DFT results

Task: estimate the r2SCAN+rVV10 result for TaC(100) [Fm-3m] grown on In(110) [I4/mmm].
Answer: work of separation 1.11 J/m², shortest distance across 2.66 Å and contact potential -0.425 eV

Task: estimate the r2SCAN+rVV10 result for CoPt(001) [P4/mmm] grown on ZrS$_2$(0001) [P-3m1] (remark: this method failed a lab check: work of separation).
Answer: work of separation 1.60 J/m²

Task: estimate the r2SCAN+rVV10 result for YSi(001) [Cmcm] grown on GeO$_2$(101) [P4$_2$/mnm], lattice match 2.
Answer: shortest distance across 1.79 Å and interface dipole -2.25 eV

Q: What does r2SCAN+rVV10 give for Cr(110) bonded to TaN(10−10) (tungsten carbide type)?
A: The work of separation is 3.38 J/m², the work of adhesion (at most twice the metal's surface energy) is 3.38 J/m², the contact angle is 85.5 degrees and the spacing is 1.78 Å.

Task: estimate the r²SCAN result for TiRh$_3$IrAl (P4/mmm, No. 123).
Answer: density 11.54 g/cm³, energy above competing phases 47 meV/atom, cohesive energy 6.10 eV/atom and states at Fermi level 0.50 per eV per atom

Task: estimate the r2SCAN+rVV10 result for R-3m RbSmO2(10-14) on P2/c GdTaO4(010).
Answer: work of separation 0.929 J/m², shortest distance across 2.30 Å and interface dipole -2.93 eV

Task: estimate the r2SCAN+rVV10 with HSE06 band edges result for Fm-3m NiSi2(111) on R-3m B(10-11) (remark: this method failed a lab check: a barrier's change between two metals on one substrate).
Answer: electron barrier 1.66 eV and hole barrier 0.397 eV

Q: What does r2SCAN+rVV10 give for Sr$_2$Ge(001) [Pnma] grown on Sr$_2$Sn(001) [Pnma]?
A: The work of separation is 1.31 J/m², the shortest distance across is 3.18 Å and the interface dipole is -0.207 eV.